| Crystal | Symmetry | Case | Method | Remark | Result |
|---|---|---|---|---|---|
| Ga4P3Sb | Amm2 | on the lattice of In4P3Sb | GFN1-xTB (tight binding) | - | lowest q = 0 optical phonon frequency ν$_{opt}$ (minus sign if imaginary) 53.80 cm-1 |
| Al$_4$GeSb$_2$Te | I$\bar{4}$2m, No. 121 | - | WC | - | calculated electronic band gap 0.92 eV |
| ZrAs$_2$O$_6$F$_2$ | P$\bar{3}$m1, No. 164 | - | HSE06+D3 | - | calculated minimum vertical band gap 5.872 eV |
| Sn$_2$Cu$_2$Ni$_3$Co | Fmmm, No. 69 | at 1.5 GPa | AM05 | - | near-Fermi-level density of states (DOS, window half-width ≈ 0.2 eV) 0.446 states/eV per atom |
| K$_3$RbN$_4$F$_2$ | Cm, No. 8 | at 15 GPa | PBEsol | - | lowest q = 0 optical phonon frequency ν$_{opt}$ (minus sign if imaginary) 71.08 cm-1 |
| Li$_2$RbH$_3$ | I4/mmm, No. 139 | - | PBEsol | - | average volume per atom 12.8 Å^3/atom |
| Ni$_4$CaS$_4$O$_4$ | C2/m, No. 12 | - | rev-vdW-DF2 | - | near-Fermi-level density of states (DOS, window half-width ≈ 0.4 eV) 0.478 states/eV per atom |
| Zn$_3$La$_2$Ca | P4/mmm, No. 123 | - | SevenNet-0 (machine-learned potential) | without LO-TO splitting | maximum zone-center phonon frequency (no LO-TO splitting) 145 cm-1 |
| Na2ScSbS4 | P2/m, No. 10 | - | RS-DDH | - | calculated electronic band gap 2.31 eV |
| Mg$_3$Hg$_3$Se$_5$Te | P3m1, No. 156 | - | HSE06 | - | calculated minimum vertical band gap 0.747 eV; reciprocal of the direction-averaged inverse hole effective mass 0.258 m_e |
| MgPt2Ni | Cmmm | - | r²SCAN+rVV10 | - | near-Fermi-level density of states (DOS, window half-width ≈ 0.2 eV) 0.617 states/eV per atom; mean Fermi velocity ⟨v$_F$⟩ 4.708 10⁵ m/s; spin polarization around the Fermi energy -45.25 %; maximum local spin moment 0.850 μB |
| NiCoIn$_2$Sb$_2$ | R3m, No. 160 | - | PET-OMat-S (machine-learned potential) | - | lowest q = 0 optical phonon frequency ν$_{opt}$ (minus sign if imaginary) 75.41 cm-1 |
| Tl4SSe | C2/m | - | LDA | doubtful: it includes the strain energy of another functional's geometry | heat of formation -0.26 eV per atom |
| AgCu$_3$ | P$\bar{6}$m2, No. 187 | - | EAM (force field) | - | bulk modulus B$_0$ 115 GPa |
| AlGaPd$_2$Mg$_4$ | P$\bar{6}$m2, No. 187 | - | AM05 | - | calculated electronic band gap 0.00 eV |
| Ga2NAs | P3m1 | +0.5% biaxial strain in the (11-20) plane | HSE06 | - | average volume per atom 16.7 Å^3/atom |